## Li$_6$AgBiO$_6$ (R$\bar{3}$m, No. 166)
r²SCAN results
density-of-states mass of the electrons: 0.38 mₑ
electron mass in the lightest direction: 0.35 mₑ
electron mass in the heaviest direction: 0.48 mₑ
electrons' distance to the next band at their edge: 3.06 eV
density-of-states mass of the holes: 4.97 mₑ
hole mass in the lightest direction: 1.59 mₑ